DFT results

1. amorphous InGaZnO4 of low density (4.75 g/cm³), O atom (bonded to 1 In and 2 Ga; 2.97 Å from the defect) at an O vacancy (charge +2; the missing O was bonded to 2 In and 1 Ga; nearest metals In at 1.9 Å, In at 2.5 Å, Ga at 2.7 Å, Ga at 3.4 Å and In at 3.8 Å): DFT-r2SCAN (remark: such values missed their lab check; a learned potential made the glass) ¹⁷O quadrupole coupling constant (C_Q) 4.79 MHz, asymmetry parameter η of the electric field gradient tensor 0.75